At the r2SCAN+rVV10 level, the reaction Si-O + HF → Si-F + H-O of one molecule with one Si-O bond in porous organosilicate glass (SiCOH) with two methyl groups to three Si (modelled as Si27C18O45H54) (at one 1.62 Å bond picked as typical, with the attacked Si bonded to 3 O and 1 C, and the leaving O to 2 Si at an angle of 139° to the bond) (remark: not checked against measurements; the glass is a bond-switching model) shows an E(pre-reaction complex) − E(empty glass) − E(free molecule) of -0.49 eV.